Calculated properties

DFT-r2SCAN predicts that the (11-20) facet of MgSnF₆ (magnesium tin fluoride) (space group R-3) (top layer half a plane of F, then half a plane of F and F) has an energy of occupied surface states above the valence band maximum of 1.91 eV and a mean of the two principal surface stresses (tension positive) of 0.1 N/m.
r2SCAN+rVV10 predicts that the (001) facet of As₂S₃O₁₂ (space group P2₁/c) (top layer O, then 2 O) has an energy of occupied surface states above the valence band maximum of 0.22 eV and a mean of the two principal surface stresses (tension positive) of 0.0 N/m.
DFT-r2SCAN gives the (11-20) surface of LaF3 (space group P63cm) (ending in half a plane of F over F) an energy of occupied surface states above the valence band maximum of 0.22 eV, an empty surface state depth below EC of 0.23 eV and a mean of the two principal surface stresses (tension positive) of 1.6 N/m.
DFT-r2SCAN predicts that the (010) surface of Gd2WO6 (space group P212121) (ending in Gd over O) has an energy of occupied surface states above the valence band maximum of 0.27 eV, an empty surface state depth below EC of 0.10 eV and a mean of the two principal surface stresses (tension positive) of -2.3 N/m.
DFT-r2SCAN predicts that the (21-31) facet of Zn₂SiO₄ (space group R-3) (top layer Zn, then Zn and 3 O) has an energy of occupied surface states above the valence band maximum of 1.00 eV and a mean of the two principal surface stresses (tension positive) of 0.1 N/m.
DFT-r2SCAN predicts that the (0001) facet of LiRhF₆ (lithium rhodium fluoride) (space group R-3) (top layer half a plane of Li, then 3 F) has an energy of occupied surface states above the valence band maximum of 0.14 eV and a mean of the two principal surface stresses (tension positive) of -0.4 N/m.
DFT-r2SCAN gives the (10-11) facet of CaZrO₃ (calcium zirconium oxide) (space group R-3c) (top layer half a plane of CaO, then O) an energy of occupied surface states above the valence band maximum of 0.20 eV and a mean of the two principal surface stresses (tension positive) of -0.5 N/m.
DFT-r2SCAN predicts that the (001) surface of CsCN3O6 (space group P21/c) (ending in O (out of NO) over N (out of NO), O, NO, O, CsC, O, N, 2 O, N, O, CsC, O, NO, O, NO, NO and O) has an energy of occupied surface states above the valence band maximum of 0.22 eV and a mean of the two principal surface stresses (tension positive) of 0.0 N/m.
DFT-r2SCAN predicts that the (010) facet of ruarsite (RuAsS) (space group P2₁/c) (top layer AsS, then 2 Ru) has an energy of occupied surface states above the valence band maximum of 0.51 eV, an empty surface state depth below EC of 0.13 eV and a mean of the two principal surface stresses (tension positive) of 0.4 N/m.
r2SCAN+U predicts that the (001) surface of LuWO4 (space group P2/c) (ending in half a plane of O over half a plane of O and O) has an energy of occupied surface states above the valence band maximum of 0.32 eV, an empty surface state depth below EC of 0.11 eV and a mean of the two principal surface stresses (tension positive) of 1.6 N/m.
DFT-r2SCAN gives the (032) surface of CuSnF6 (space group P-1) (ending in 3 F over CuSn) an energy of occupied surface states above the valence band maximum of 0.13 eV, an empty surface state depth below EC of 0.32 eV and a mean of the two principal surface stresses (tension positive) of 0.0 N/m.
DFT-r2SCAN predicts that the (103) facet of Ba₃Lu₂O₆ (barium lutetium oxide) (space group I4/mmm) (top layer Ba, then 2 O) has an energy of occupied surface states above the valence band maximum of 0.38 eV, an empty surface state depth below EC of 0.61 eV and a mean of the two principal surface stresses (tension positive) of 0.3 N/m.
DFT-r2SCAN predicts that the (021) facet of Ag₂Zr(SeO₃)₂F₂ (space group Cmce) (top layer half a plane of Ag₂Se₄, then O) has an energy of occupied surface states above the valence band maximum of 0.65 eV, an empty surface state depth below EC of 1.47 eV and a mean of the two principal surface stresses (tension positive) of 0.5 N/m.
DFT-r2SCAN predicts that the (010) facet of MgP₂O₆ (space group C2/c) (top layer 2 O, then Mg) has an energy of occupied surface states above the valence band maximum of 0.87 eV, an empty surface state depth below EC of 0.32 eV and a mean of the two principal surface stresses (tension positive) of -0.4 N/m.
DFT-r2SCAN gives the (112) facet of double perovskite Sr₂CuWO₆ (top layer half a plane of O, then O) an energy of occupied surface states above the valence band maximum of 0.28 eV, an empty surface state depth below EC of 0.50 eV and a mean of the two principal surface stresses (tension positive) of -0.2 N/m.
DFT-r2SCAN gives the (100) facet of ZnGaAlO₄ (zinc gallium aluminum oxide) (space group Imma) (top layer half a plane of O, then half a plane of Al, half a plane of O and ZnGaO₂) an energy of occupied surface states above the valence band maximum of 0.99 eV, an empty surface state depth below EC of 0.48 eV and a mean of the two principal surface stresses (tension positive) of -0.3 N/m.